{"compound": "InAl2NAs2", "space_group": "I-4m2, no. 119", "method": "PET-OMat-S (machine-learned potential)", "minimum optical phonon frequency ω_min at the Γ point (imaginary modes negative) [1/cm]": 56.84}
{"compound": "chromium titanium nitride CrTiN2", "space_group": "P4/mmm, no. 123", "method": "PBE", "minimum optical phonon frequency ω_min at the Γ point (imaginary modes negative) [1/cm]": 156.3}
{"compound": "Li4Br3Cl", "space_group": "Pm-3m, no. 221", "method": "PBEsol", "minimum optical phonon frequency ω_min at the Γ point (imaginary modes negative) [1/cm]": 28.95}
{"compound": "open-framework Si (Si24)", "space_group": "Cmcm", "method": "r²SCAN", "minimum optical phonon frequency ω_min at the Γ point (imaginary modes negative) [1/cm]": 58.95}